r²SCAN run on amorphous In-Zn mixed oxide with a molar In-to-Zn ratio of 1:1, Zn atom (bonded to 4 O; 3.84 Å from the defect) at interstitial H (charge -1; as H on metal; nearest metals Zn at 1.7 Å, In at 1.8 Å, In at 3.1 Å, Zn at 3.1 Å and In at 3.3 Å) (remark: not checked against measurements; a learned potential made the glass; usually not the lowest form at this charge; includes a lasting rearrangement of the glass; without the cell's charged background, about 0.2 eV higher per unit of positive charge; with the core hole its sign may differ) finished: initial-state Zn 1s core-level binding energy shift relative to the Zn average in the defect-free film = -0.08 eV, change in the atom's initial-state Zn 1s binding energy on introducing the defect = 0.10 eV
r2SCAN+rVV10 run on glassy HfF4, ligand transfer F* + SiCl4 → Cl* + SiFCl3, which hands Cl to a top Hf atom (originally bonded to 6 F), 1.39 nm² slab cell (remark: one site of one small amorphous model) finished: interatomic Cl-Hf distance in the activated complex (bond made by the reaction) = 2.53 angstrom, interatomic Si-F distance in the activated complex (bond made by the reaction) = 1.85 angstrom, interatomic Si-Cl distance in the activated complex (bond cleaved by the reaction) = 2.37 angstrom, interatomic F-Hf distance in the activated complex (bond cleaved by the reaction) = 2.09 angstrom, lower bound on ν‡, the imaginary frequency at the saddle point = 49 cm^-1